HSE06 hybrid DFT predicts that interstitial Li in C (Fd-3m) (charge +1) (remark: from a small supercell, whose images affect the defect strongly) has an interatomic separation r(Li-C) for the 4 C atoms closest to Li of 1.62 angstrom, a radial force constant k_r between Li and each of its 4 nearest C neighbours of 16.8 eV/Å², a lithium–carbon separation for the 5th to 10th closest neighbouring carbon atoms of 1.82 angstrom and a Li–C stretching force constant for the 5th to 10th nearest C atoms of 7.0 eV/Å².
HSE06 hybrid DFT gives the point defect Li_C in 3C-silicon carbide (charge state +3, Li relaxed off-center, resembling an interstitial–vacancy pair) (remark: from a small supercell, whose images affect the defect strongly) a lithium–carbon separation (3 closest C atoms neighbouring Li or its initial position) of 1.93 angstrom, a longitudinal force constant between Li and each of the 3 nearest C atoms neighboring it or its starting site of 4.8 eV/Å², a lithium–silicon separation (3 closest Si atoms neighbouring Li or its initial position) of 2.30 angstrom, a longitudinal force constant between Li and each of the 3 nearest Si atoms neighboring it or its starting site of 4.6 eV/Å², a Li–Si distance (4th to 6th nearest Si among the neighbors of Li and of its initial site) of 2.33 angstrom and a Li–Si stretching force constant for the 4th to 6th nearest Si among the neighbors of Li and of its initial site of 3.7 eV/Å².